compound, symmetry, system, method, result
Ca3GeN, Pm-3m, -, DFT-PBEsol, density of states within about 0.4 eV of the Fermi level 0.669 states/eV per atom
HgSnBi2, Fm-3m, "(110) surface, 13.5 Å thick film", r²SCAN+SOC, work function 4.06 eV
SrTe3, P-42_1m, "(100) surface, 3.9 Å thick film", DFT-PBEsol, calculated band gap 0.64 eV
zinc-blende BePo, -, -, PET-MAD-S 1.6 (machine-learned potential), volume 25.0 Å³ per atom
Fr4HfTe4, I-42m, -, DFT-PBEsol, calculated band gap 2.18 eV
In4Sn, C2/m, "Mg substituting for Sn, 1 in 6", DFT-PBEsol, mean distance from the doped site to its 8 nearest neighbours 3.075 Å; change in volume per atom -0.871 %
Ca3Au2Ga7, C2/m, "Hf atom occupying a Ca lattice site (16-fold site), substitution level 1/9", DFT-PBEsol, lattice constant a 9.528 Å; lattice constant b 5.496 Å; lattice constant c 9.224 Å; mean distance from the doped site to its 16 nearest neighbours 3.205 Å; change in volume per atom -2.192 %
ordered Sn0.75Si0.25O2, Immm, "Sb atom occupying a Sn lattice site (site 1 of 2), substitution level 1/9", DFT-HSE06, calculated widest gap near the Fermi level 2.556 eV; calculated gap between filled and empty levels 0.000 eV